Simulation summary

[TASK] Mo on Si's site near the interface of amorphous SiO2 on monolayer MoS2, 3.1 Å into the amorphous SiO2 from interface 2, at a site bonded to 4 O (remark: one site in one model; shallow levels aren't counted; includes a wider rearrangement of the stack): stable charge with the Fermi level at the VBM of monolayer MoS2 = 1 e, stable charge with the Fermi level at the CBM of monolayer MoS2 = 0.00 e